Computed values

We ran HSE06 hybrid DFT on a Zn-for-Si substitution in 3C-SiC (3C polytype, charge 0, spin 1, about C3v symmetry, nucleus: Si with 4 C at 1.87 to 1.90 Å, 1.87 Å from the atom with the most spin, mean of 6 alike) (remark: the isotropic part lacks core polarization) and found that its ²⁹Si a_iso is 9.72 MHz and its ²⁹Si anisotropic hyperfine parameter b (with A∥ = a + 2b) is -0.76 MHz.
When interstitial Mg in diamond cubic Si (charge +1, spin 1/2, about Td symmetry, nucleus: Si with 4 Si at 2.36 Å, 7.09 Å from the atom with the most spin, mean of 4 alike) is calculated with r2SCAN on HSE06 geometries (remark: probably depends on the cell's size; sensitive to the k-mesh; rough, as it's sensitive to the k-mesh; the isotropic part lacks core polarization), the ²⁹Si a_iso is -9.00 MHz and the ²⁹Si anisotropic hyperfine parameter b (with A∥ = a + 2b) is -0.10 MHz.